{"compound": "Mg7 N6 Si1", "space_group": "Ibam, #72", "method": "r2SCAN meta-GGA", "mean on site force constant (Mg) [N/m]": 166, "mean on site force constant (Si) [N/m]": 548, "mean on site force constant (N) [N/m]": 247}
{"compound": "YC2", "space_group": "C2/m", "method": "r2SCAN meta-GGA", "mean on site force constant (Y) [N/m]": 173, "mean on site force constant (C) [N/m]": 405}
{"compound": "β-Y2NCl3", "method": "r2SCAN meta-GGA", "mean on site force constant (Y) [N/m]": 190, "mean on site force constant (N) [N/m]": 196, "mean on site force constant (Cl) [N/m]": 74}
{"compound": "green phase Y-211", "method": "r2SCAN meta-GGA", "mean on site force constant (Ba) [N/m]": 95, "mean on site force constant (Y) [N/m]": 240, "mean on site force constant (Cu) [N/m]": 209, "mean on site force constant (O) [N/m]": 146}
{"compound": "Cu2 O2 S2 Sr2 Zn1", "space_group": "I4/mmm, #139", "method": "r2SCAN meta-GGA", "mean on site force constant (Sr) [N/m]": 106, "mean on site force constant (Cu) [N/m]": 32, "mean on site force constant (Zn) [N/m]": 170, "mean on site force constant (O) [N/m]": 142, "mean on site force constant (S) [N/m]": 95}
{"compound": "strontium molybdenum fluoride SrMoF7", "space_group": "P2_1, #4", "method": "r2SCAN+U", "mean on site force constant (Sr) [N/m]": 92, "mean on site force constant (Mo) [N/m]": 718, "mean on site force constant (F) [N/m]": 142}
{"compound": "calcium tin ruthenium oxide CaSnRuO6", "space_group": "P-31c, #163", "method": "r2SCAN meta-GGA", "mean on site force constant (Ca) [N/m]": 93, "mean on site force constant (Sn) [N/m]": 350, "mean on site force constant (Ru) [N/m]": 560, "mean on site force constant (O) [N/m]": 191}
{"compound": "barium hafnium tin oxide Ba3HfSn2O9", "space_group": "P-3m1, #164", "method": "r2SCAN meta-GGA", "mean on site force constant (Ba) [N/m]": 108, "mean on site force constant (Hf) [N/m]": 373, "mean on site force constant (Sn) [N/m]": 411, "mean on site force constant (O) [N/m]": 172}
{"compound": "Ho2Te4O11", "space_group": "C2/c", "method": "r2SCAN meta-GGA", "mean on site force constant (Ho) [N/m]": 214, "mean on site force constant (Te) [N/m]": 465, "mean on site force constant (O) [N/m]": 206}
{"compound": "dysprosium platinum antimonide DyPtSb", "space_group": "F-43m, #216", "method": "r2SCAN meta-GGA", "mean on site force constant (Dy) [N/m]": 160, "mean on site force constant (Pt) [N/m]": 109, "mean on site force constant (Sb) [N/m]": 134}
{"compound": "YRhO3", "space_group": "Pnma", "method": "r2SCAN meta-GGA", "mean on site force constant (Y) [N/m]": 210, "mean on site force constant (Rh) [N/m]": 462, "mean on site force constant (O) [N/m]": 208}
{"compound": "filled skutterudite LaRu4P12", "method": "r2SCAN meta-GGA", "mean on site force constant (La) [N/m]": 79, "mean on site force constant (Ru) [N/m]": 299, "mean on site force constant (P) [N/m]": 206}